Simulation summary

Calculations on the Cuᵢ–Zr_Hf pair in baddeleyite-type hafnium dioxide (charge +1, atom: Cu with 4 O at 1.91 to 2.44 Å, 2 Hf at 2.57 to 2.68 Å and 1 Zr at 2.70 Å, part of the defect) with r²SCAN ΔSCF (remark: such values missed their lab check, which had only other elements) yield a Cu 2p binding energy minus that of copper substituting for hafnium in charge state -3 of 3.24 eV, a Cu 2p initial-state CLS vs. Cu_Hf (q = -3) of 3.61 eV and a final-state relaxation contribution to the Cu 2p BE shift (reference: Cu on the Hf sublattice at charge -3) of -0.37 eV.